First-principles data

crystal  symmetry  functional  bulk modulus [GPa]
intermetallic TiCu₂Al  P4mm  MACE-MPA-0 (machine-learned potential)  127